Calculated properties

Q: What does SCAN+rVV10 give for Se substituting for I (site 2 of 2) in I [Cmcm] (1 in 32)?
A: The net spin moment of the cell is 0.999 μB and the largest spin moment on one atom is 0.362 μB.

Task: estimate the r²SCAN result for the Rb$_{2}$NiCl$_{5}$ (1 0 0) surface [I4mm] (7.0 Å slab).
Answer: ionization potential 6.82 eV